DFT results

intermetallic Ti₂TaFe (P4/mmm)
functional: DFT (r2SCAN)
density of states N(E) averaged over approximately E_F ± 0.2 eV: 0.748 states/eV per atom
average v_F: 3.557 10⁵ m/s

Ti₂Se₃ (titanium selenide) (P2₁/m), (010) slab, 8.8 Å film
functional: DFT (LDA)
density of states N(E) averaged over approximately E_F ± 0.2 eV: 0.630 states/eV per atom

MnNi₄Ge (manganese nickel germanide), (100)-oriented slab, about 11 Å thick (on the ordered crystal's own axes), with Pd for the outermost Ni
functional: DFT (r2SCAN)
density of states N(E) averaged over approximately E_F ± 0.2 eV: 0.567 states/eV per atom
spin polarisation near the Fermi level: -28.94 %
largest atomic spin magnetic moment: 3.784 μB

HfRu₂Ge (hafnium ruthenium germanide) (Fm-3m), (110) slab, 4.4 Å film
functional: HSE12s
density of states N(E) averaged over approximately E_F ± 0.2 eV: 0.419 states/eV per atom

Sc₃CF₃ (R-3), freestanding sheet, 1 layer
functional: r²SCAN+D3(BJ)
density of states N(E) averaged over approximately E_F ± 0.2 eV: 0.408 states/eV per atom

InTeS₂(11-20) surface (R-3m), 3.8 Å film
functional: DFT-PBEsol
remark: doubtful: the k-points may have missed a band edge, or a crossing of bands
density of states N(E) averaged over approximately E_F ± 0.2 eV: 0.141 states/eV per atom

intermetallic HfMnIrRh (F-43m)
functional: PBEsol+SOC
density of states N(E) averaged over approximately E_F ± 0.2 eV: 0.328 states/eV per atom
largest atomic spin magnetic moment: 3.775 μB
highest atom-resolved orbital moment m_L in absolute value: 0.042 μB

V₃Te₂ (vanadium telluride) (I4/mmm), freestanding sheet, 1 layer
functional: HSE06+D3(BJ)
density of states N(E) averaged over approximately E_F ± 0.2 eV: 0.512 states/eV per atom

intermetallic ScMnPt₂ (I4/mmm)
functional: hybrid DFT (HSE06)
density of states N(E) averaged over approximately E_F ± 0.2 eV: 0.234 states/eV per atom
spin polarisation near the Fermi level: -4.92 %
largest atomic spin magnetic moment: 4.430 μB

intermetallic RhCu₂(0001) surface (P-3m1), 18.8 Å film
functional: HSE12s
density of states N(E) averaged over approximately E_F ± 0.2 eV: 0.388 states/eV per atom

intermetallic MgPt₂In, (100)-oriented slab, about 8 Å thick ({110} on the underlying tetragonal axes), with Sn for the outermost In
functional: DFT (r2SCAN)
remark: doubtful
density of states N(E) averaged over approximately E_F ± 0.2 eV: 0.335 states/eV per atom

intermetallic Zr₄TiZn(110) surface (P4/mmm), 6.5 Å film
functional: DFT-PBEsol
density of states N(E) averaged over approximately E_F ± 0.2 eV: 1.424 states/eV per atom

FeCoNi2 (P-3m1), (10-10) surface, 8.5 Å film
functional: hybrid DFT (HSE06)
density of states N(E) averaged over approximately E_F ± 0.2 eV: 0.353 states/eV per atom
spin polarisation near the Fermi level: -27.11 %
largest atomic spin magnetic moment: 3.311 μB

Hf₃NbAl₂C₂ (hafnium niobium aluminum carbide) (P3m1), (11-20) slab, 6.4 Å film
functional: HISS
density of states N(E) averaged over approximately E_F ± 0.2 eV: 0.387 states/eV per atom

ruthenium monoboride, (10-10)-oriented slab, about 12 Å thick
functional: hybrid DFT (HSE06)
density of states N(E) averaged over approximately E_F ± 0.2 eV: 0.280 states/eV per atom

intermetallic TaW₂Mo₈(001) surface (C2/m), 17.8 Å film
functional: DFT-PBEsol
density of states N(E) averaged over approximately E_F ± 0.2 eV: 0.653 states/eV per atom

Sr₂CuSi (strontium copper silicide) (R3m), (11-20) slab, 4.2 Å film
functional: r²SCAN+SOC
density of states N(E) averaged over approximately E_F ± 0.2 eV: 0.633 states/eV per atom

intermetallic TiIn₃(100) surface (I4/mmm), 4.2 Å film
functional: hybrid DFT (HSE06)
remark: doubtful
density of states N(E) averaged over approximately E_F ± 0.2 eV: 0.672 states/eV per atom

PrCd2, (10-10) film, about 9 Å thick, with Li for the outermost Cd
functional: DFT (r2SCAN)
density of states N(E) averaged over approximately E_F ± 0.2 eV: 1.039 states/eV per atom
spin polarisation near the Fermi level: 43.01 %
largest atomic spin magnetic moment: 2.598 μB

La₂PdCuO₆ (lanthanum palladium copper oxide), (11-20)-oriented slab, about 8 Å thick
functional: TM
density of states N(E) averaged over approximately E_F ± 0.2 eV: 0.225 states/eV per atom
spin polarisation near the Fermi level: 45.86 %
largest atomic spin magnetic moment: 0.225 μB

Co2V2O7 (C2/m), (110) surface, 9.8 Å film
functional: BEEF-vdW
density of states N(E) averaged over approximately E_F ± 0.2 eV: 0.465 states/eV per atom
spin polarisation near the Fermi level: -100 %
largest atomic spin magnetic moment: 2.581 μB

intermetallic Ir₅InAl₄(101) surface (P4/mmm), 8.8 Å film
functional: optPBE-vdW
density of states N(E) averaged over approximately E_F ± 0.2 eV: 0.475 states/eV per atom

NbRu₃Ge₂ (niobium ruthenium germanide) (P4/mmm), (110) slab, 6.3 Å film
functional: hybrid DFT (HSE06)
density of states N(E) averaged over approximately E_F ± 0.2 eV: 0.331 states/eV per atom

intermetallic IrCo₂NiGa₄(11-20) surface (R-3m), 4.1 Å film
functional: DFT (r2SCAN)
density of states N(E) averaged over approximately E_F ± 0.2 eV: 0.478 states/eV per atom
largest atomic spin magnetic moment: 1.678 μB